hybrid DFT (HSE06) gives a Ga_{Nb} center in beta-W-type Nb₃In (1 of 24 replaced) a N(E) within ~0.4 eV of E_F of 0.846 states/eV per atom.
r²SCAN+rVV10 gives a Li_{Ti} center in β-Ti₃Au (Pm-3n) (1 of 24 replaced) a N(E) within ~0.4 eV of E_F of 1.035 states/eV per atom.